Simulation summary

* Co₅Ge (P-3m1), at a pressure of 2.5 GPa: MACE-MPA-0 (machine-learned potential) cell volume per atom 11.3 Å^3/atom
* C₆HfSi₂Ti₃ (P3m1): hybrid DFT (HSE06) computed min. direct gap 1.535 eV
* La₄O₈Pt (Cmmm), at a pressure of 3 GPa: hybrid DFT (HSE06) a-axis length 5.460 Å, unit cell dimension b 12.55 Å, lattice constant c 5.338 Å, mass per unit volume 7.979 g cm⁻³, mean nearest-neighbour distance 2.122 Å, d_min(O–first shell) 1.954 Å
* antiperovskite GeOSr₃ (Pnma), [010] axis strained uniaxially by -2.4%: GW (G0W0@r2SCAN) (remark: doubtful: the k-mesh, or the interpolation on it, may be too coarse) computed bandgap energy 0.87 eV
* NiReSn (P-43m): SCAN computed bandgap energy 0.00 eV
* O₆PbSn₂Zn (R3): DFT (r2SCAN) cell volume per atom 12.6 Å^3/atom
* chalcopyrite MgSiP2 (I-42d), -1.5% uniaxial strain along [110]: DFT (r2SCAN) electron effective mass 0.34 m_0
* Co₆NiSi₂Ta₂ (P3m1): DFT (r2SCAN) cell volume per atom 11.9 Å^3/atom
* Ca₃GeO₅ (P-43m), (001) in-plane biaxial strain of -1%: hybrid DFT (HSE06) computed bandgap energy 4.07 eV
* Cs₂Hg₂Te₃ (C2/m): hybrid DFT (HSE06) heat of formation -0.68 eV/atom
* ScTe₄ (P4/mcc): rSCAN (remark: doubtful) density of electronic states g(E) within roughly 0.2 eV on either side of the Fermi level 0.356 states/eV per atom
* As₂MnMo (Pmn2₁), ↑↑↓↓ spin order: DFT-PBEsol total magnetic moment per atom 0.00 Bohr magnetons per atom
* Si₄TiV₂Zr (Pm): MS2 (remark: doubtful: it includes the strain energy of another functional's geometry) heat of formation -0.47 eV/atom
* Al₆CaNi₂Sr (Amm2): DFT (r2SCAN) cell volume per atom 19.1 Å^3/atom
* BrCl₅Cs₂Ge (I4mm), [001] axis strained uniaxially by -1.5%: DFT-PBEsol electron effective mass 0.54 m_0
* BaSrHfS4 (Cmmm), -0.5% biaxial strain in the (001) plane: DFT (r2SCAN) (remark: doubtful) harmonic mean of the directional hole effective masses 0.876 m_0
* CdHg₅SSe₅ (P3m1): hybrid DFT (HSE06) heat of formation -0.37 eV/atom
* HfO₈Ti₃ (R-3m): DFT-PBEsol cell volume per atom 9.5 Å^3/atom
* InPb₂Pd₉ (P-3m1): PET-OMat-S (machine-learned potential) heat of formation -0.34 eV/atom
* MnPtS₃Se (Cm): rev-vdW-DF2 total magnetic moment per atom 0.46 Bohr magnetons per atom
* Ge₂HfSi₂Ti₃ (Pm), [001] axis strained uniaxially by +1%: DFT (r2SCAN) largest Si–ligand distance in the first coordination shell 2.796 Å, mean ε_trans -0.273 %
* Pt₃Zn₄ (R-3m): DFT (r2SCAN) density of electronic states g(E) within roughly 0.2 eV on either side of the Fermi level 0.336 states/eV per atom, arithmetic mean of the Voigt and Reuss shear moduli 35.79 GPa, VRH-averaged elastic modulus E 99.74 GPa, single-crystal elastic constant C11 230.6 GPa, single-crystal elastic constant C12 138.6 GPa, single-crystal elastic constant C13 113.1 GPa
* WHfS4 (P-6m2): TASK density of electronic states g(E) within roughly 0.2 eV on either side of the Fermi level 0.165 states/eV per atom
* CdMg₄O₆Zn (C2): DFT-PBEsol cell volume per atom 10.1 Å^3/atom